Computed values

hydroxylated monoclinic ZrO2(001), with 7.5 bridging OH per nm², surface Zr atom (bonded to 6 O, and to O of the adsorbate; 1.1 Å below the adsorbate-free surface's top heavy atom) beside reacted acetylacetone (enol) (split into C5H7O2 (on Zr) and H (on O)), coverage 0.93 per nm² / r2SCAN ΔSCF on r2SCAN+rVV10 geometries (remark: its lab check passed, but had no case like this; its calibration, in a metal, may not carry over; other products may be lower; less sure for a transition metal in a compound) / core-level Zr 3d5/2 binding energy (from the vacuum level of the adsorbate-free surface, calibrated to one measured line) 186.92 eV